Calculated properties

compound; system; method; remark; result
the reaction HCOOH* + I* → HCOO* + HI* on Mo(110) precovered with 5.3 I per nm²; 1.12 nm² cell; harmonic transition-state theory on r²SCAN+rVV10//rev-vdW-DF2; "the same calculation in rev-vdW-DF2 missed its lab check on clean surfaces' barriers; the layer rearranges into a higher form than its reference, and a lower one may exist"; "log₁₀(k_1/s⁻¹), forward step, per site with θ = 1 for each adsorbed reactant, T = 200 °C -2.1; log₁₀(k_1/s⁻¹), forward step, per site with θ = 1 for each adsorbed reactant, T = 300 °C 0.8; log₁₀(k_1/s⁻¹), forward step, per site with θ = 1 for each adsorbed reactant, T = 400 °C 2.8; log10 k_b (s⁻¹ per site, unit coverages) at 300 °C 6.0"
the gas-phase protolysis MoO2Br2 + CH3SH → MoO2(CH3S)Br + HBr; -; ωB97M-V//ωB97X-D3(BJ); this method missed its lab check on transition metals' reaction enthalpies; "enthalpy of reaction at 298 K 24.2 kJ/mol; reaction Gibbs free energy (T = 100 °C, p = 1 bar) 27.6 kJ/mol; reaction Gibbs free energy (T = 200 °C, p = 1 bar) 28.8 kJ/mol; reaction Gibbs free energy (T = 300 °C, p = 1 bar) 30.0 kJ/mol; reaction Gibbs free energy (T = 400 °C, p = 1 bar) 31.1 kJ/mol"
amorphous In-Zn oxide (In:Zn = 1:5); "Zn atom (bonded to 5 O; 2.51 Å from the defect) at interstitial H (charge +1; as a hydroxyl; nearest metals Zn at 2.2 Å, Zn at 2.3 Å, Zn at 2.5 Å, Zn at 2.8 Å and Zn at 2.9 Å)"; LAK on r²SCAN geometries; "such values missed their lab check; a learned potential made the glass"; ⁶⁷Zn NQCC (C_Q) -19.0 MHz
hydrolytic Si–O bond scission of Si(OH)₃-OH by H₃O⁺ in aqueous acid; extra explicit waters: 6, etchant: 1 M, mechanism: associative; ωB97M-V/SMD//B3LYP-D4; "this method missed its lab check; probably too high, as the hydronium must stay beside the bond"; E_elec(PC) rel. to isolated reactants -50.8 kJ/mol